DFT results

Formula & Space group & System & Theory & Remark & Result \\
\hline
unpassivated germanium (100) in the p(2×2) tilted-dimer structure & - & F atom (in F2S; bonded to S; one of 2 alike) of reacted SF4 (split into F2S (on Ge) and 2 × F (on Ge)), coverage 0.78 per nm² & r2SCAN on r2SCAN+rVV10 geometries & other products may be lower & Bader charge of F (ground state) -0.64 e; range of the initial-state F 1s shifts over the like atoms (highest less lowest) 0.26 eV \\
added fluorine atom in amorphous WN & - & in one cell, at the most stable site, with nearby atoms W 2.22, W 2.25, W 2.26, N 2.48 Å away & r2SCAN & a most stable site has a host atom moved to another place, and a lower one may have been missed; a learned potential made the glass & Bader charge of F -0.77 e; rough partial volume of F 1.5 Å³; largest displacement of a host atom (one of N) 2.03 Å \\
hydroxylated α-Al2O3(0001), with 5.1 terminal OH and 5.1 bridging OH per nm² & - & F atom (bonded to Al of the surface; accepting an H bond from O) of reacted HF (split into F (on Al) and H2O (with OH from the slab, with no bond to the surface)), coverage 0.73 per nm² & r2SCAN on r2SCAN+rVV10 geometries & other products may be lower & Bader charge of F (ground state) -0.86 e; Bader charge of F (with the core hole, counting its charge) 0.00 e; adsorbate's gain of Bader electrons with the core hole (which overstates the charge transfer) 0.14 \\
4H-carborundum & - & fluorine in an interstitial position adjacent to a beryllium-on-silicon substitution, 4H polytype, charge -1, on the Si site with 4 C at 1.89 to 1.90 Å, atom: F with 1 C at 1.46 Å and 1 Be at 1.54 Å, part of the defect & r2SCAN & - & Bader charge of F (ground state) -0.78 e \\
bare ($\bar{1}$11) surface of monoclinic ZrO$_{2}$ & - & F atom (bonded to B, and to Zr of the surface; one of 2 alike) of intact adsorbed BF3, coverage 0.75 per nm² & r2SCAN on r2SCAN+rVV10 geometries & - & Bader charge of F (ground state) -0.83 e; Bader charge of F (with the core hole, counting its charge) -0.03 e; adsorbate's gain of Bader electrons with the core hole (which overstates the charge transfer) 0.17; range of the initial-state F 1s shifts over the like atoms (highest less lowest) 0.14 eV \\
bare MgO(100) surface & - & F atom (in C5HF6O2; bonded to C; one of 6 alike) of reacted hexafluoroacetylacetone (enol) (split into C5HF6O2 (on Mg) and H (on O)), coverage 0.71 per nm² & r2SCAN on r2SCAN+rVV10 geometries & other products may be lower & Bader charge of F (ground state) -0.69 e; Bader charge of F (with the core hole, counting its charge) 0.04 e; adsorbate's gain of Bader electrons with the core hole (which overstates the charge transfer) 0.11; range of the initial-state F 1s shifts over the like atoms (highest less lowest) 0.22 eV \\
hydroxyl-terminated monoclinic HfO$_{2}$ ($\bar{1}$11) (terminal OH: 2.3 nm⁻², bridging OH: 2.3 nm⁻², H$_{2}$O: 2.3 nm⁻²) & - & F atom (bonded to Hf of the surface; accepting an H bond from O) of reacted NF3 (split into FNO (with O from the slab, with no bond to the surface) and 2 × F (on Hf)), coverage 0.76 per nm² & r2SCAN on r2SCAN+rVV10 geometries & other products may be lower & Bader charge of F (ground state) -0.77 e; Bader charge of F (with the core hole, counting its charge) 0.00 e; adsorbate's gain of Bader electrons with the core hole (which overstates the charge transfer) 0.27 \\
added fluorine atom in amorphous Ru$_{70}$Ta$_{30}$ & - & in one cell, at the highest saddle of the easiest endless path, with nearby atoms Ru 2.10, Ru 2.19, Ru 2.40, Ta 2.45, Ta 2.46, Ru 2.54 Å away & r2SCAN & a learned potential made the glass & Bader charge of F -0.78 e; rough partial volume of F 10.3 Å³; largest displacement of a host atom (one of Ru) 0.87 Å \\
bare β-Si$_{3}$N$_{4}$ (0001) surface & - & F atom (in CHF; bonded to C) of reacted CHF3 (split into CHF (on N) and 2 × F (on Si)), coverage 0.67 per nm² & r2SCAN on r2SCAN+rVV10 geometries & the surface is metastable, as it has a lower form; other products may be lower; less sure, as electrons probably drifted into a level that the hole pulls down & Bader charge of F (with the core hole, counting its charge) 0.06 e; adsorbate's gain of Bader electrons with the core hole (which overstates the charge transfer) 0.47 \\
titanium(IV) carbide & Fm$\bar{3}$m, cubic & F bound to the C vacancy, F next to 6 Ti & r2SCAN & - & Bader charge of F -0.87 e; Bader volume of F 10.0 Å³ \\
amorphous InGaZnO$_{4}$ with 6.9 OH groups/nm² & - & F atom (in F4Mo; bonded to Mo; accepting an H bond from O; one of 2 alike) of the adsorbed product of the step O-H* + O-MoF5* → (O)2MoF4* + HF (earlier: MoF6 binds at O-H and loses F as HF), coverage 0.86 per nm² & r2SCAN on r2SCAN+rVV10 geometries & one small patch, and a learned potential made the glass; the surface is metastable, as it has a lower form; the product may have lower forms; less sure, as electrons probably drifted into a level that the hole pulls down & Bader charge of F (with the core hole, counting its charge) 0.02 e; adsorbate's gain of Bader electrons with the core hole (which overstates the charge transfer) 0.42 \\
added fluorine atom in amorphous W$_{64}$B$_{20}$N$_{16}$ & - & in one cell, at the most stable site, with nearby atoms W 2.10, W 2.38, W 2.39 Å away & r2SCAN & a most stable site has a host atom moved to another place, and a lower one may have been missed; a learned potential made the glass & Bader charge of F -0.78 e; rough partial volume of F 10.5 Å³; largest displacement of a host atom (one of N) 2.32 Å \\
H-terminated Si(111) (one H per top-layer Si atom) & - & F atom (bonded to Ta; F-Ta 1.84 Å) of intact adsorbed TaF5, coverage 0.87 per nm² & r2SCAN on r2SCAN+rVV10 geometries & - & Bader charge of F (ground state) -0.60 e; Bader charge of F (with the core hole, counting its charge) 0.08 e; adsorbate's gain of Bader electrons with the core hole (which overstates the charge transfer) 0.16 \\
Si$_{0.5}$Ge$_{0.5}$(100) with OH and H coadsorbed at the Si and Ge sites, respectively, of every dimer, on alternate sides of the row & - & F atom (in C4F6; bonded to C; F-C 1.31 Å; one of 3 alike) of reacted hexafluorobutadiene (inserted into a surface Ge-Si bond), coverage 0.82 per nm² & r2SCAN on r2SCAN+rVV10 geometries & one random arrangement of the alloy; other products may be lower & Bader charge of F (ground state) -0.65 e; range of the initial-state F 1s shifts over the like atoms (highest less lowest) 0.47 eV \\